- Ba2La3As4 in R-3m, compare: mixture: RPBE RPBE equilibrium volume 37.61 Å³/atom, ΔEf (RPBE) -1.301 eV per atom
- KNi2F6 in Fm-3m: DFT-r2SCAN density 3.92 g/cm^3, E_hull (compound itself excluded from the hull) 57 meV/atom, energy of cohesion 4.03 eV per atom, density of states at the Fermi level 0.14 per eV per atom
- ordered Ba0.5Ca0.5MnAs2 in Pmn21: DFT-r2SCAN density 5.20 g/cm^3, E_hull (compound itself excluded from the hull) 27 meV/atom, energy of cohesion 3.68 eV per atom
- CsPaI6 in I41: DFT-PBE density 3.01 g/cm^3, E_hull (compound itself excluded from the hull) -35 meV/atom, energy of cohesion 3.08 eV per atom